At the r2SCAN, for the best-conducting or the mean polarisation level, Zr2S3 (space group C2/m) (remark: above a zero of ε1 at 2.23 eV that is too damped to count) shows a lowest plasmon energy for the most conductive or the average polarisation of 20.00 eV.
According to r2SCAN, for the best-conducting or the mean polarisation, La3AlO (space group Pm-3m) (remark: above a zero of ε1 at 1.03 eV that is too damped to count) has a lowest plasmon energy for the most conductive or the average polarisation of 8.46 eV.
At the r2SCAN, for the best-conducting or the mean polarisation level, Fe$_{7}$Ni$_{2}$ (space group P$\bar{3}$m1) shows a lowest plasmon energy for the most conductive or the average polarisation of 7.05 eV.
According to r2SCAN, for the best-conducting or the mean polarisation, ZrMn6GaSn5 (space group P-6m2) (remark: above a zero of ε1 at 0.32 eV that is too damped to count) has a lowest plasmon energy for the most conductive or the average polarisation of 15.37 eV.